DFT results

Calculations on LISe (R-3m) with GW (G₀W₀@PBE) yield a calculated minimum direct band gap of 1.827 eV. In the lab, LiInSe2 (Pna21) shows a band gap of 2.86 eV.
Calculations on sphalerite (zinc(II) sulfide) (ε = +1% along [111], all other strain components zero) with GW (G₀W₀@PBE) yield a calculated minimum direct band gap of 3.296 eV. As measured, unstrained ZnS (sphalerite, F-43m) has a band gap of 3.6 eV.